First-principles data

## orthorhombic LuRhSe$_{3}$ (Pnma)
r²SCAN results
enthalpy of formation: -1.21 eV atom⁻¹

## monoclinic C$_{12}$N$_{2}$Br$_{2}$F$_{8}$ (C2/c)
r2SCAN+rVV10 results
enthalpy of formation: -0.47 eV atom⁻¹

## Ba2CdAs2 (Ibam)
r2SCAN+rVV10 results
enthalpy of formation: -1.13 eV atom⁻¹

## elpasolite Cs$_{2}$KCeF$_{6}$
r²SCAN results
enthalpy of formation: -3.52 eV atom⁻¹

## RhVO4 (P21212)
r²SCAN results
enthalpy of formation: -1.80 eV atom⁻¹

## orthorhombic VTc$_{2}$Rh (Pmm2)
r²SCAN results
enthalpy of formation: -0.13 eV atom⁻¹

## rhombohedral Li$_{2}$SrCdN$_{2}$ (R$\bar{3}$m)
r²SCAN results
enthalpy of formation: -0.35 eV atom⁻¹

## orthorhombic Sc$_{2}$Se$_{3}$ (Fddd)
r²SCAN results
enthalpy of formation: -1.97 eV atom⁻¹